With DFT-r2SCAN, we obtain for InHf4S8 (space group R-3m) a bulk modulus of 26 GPa.
With DFT-r2SCAN, we obtain for trigonal Cr2B9P13 (space group P3m1, trigonal) a bulk modulus of 164 GPa.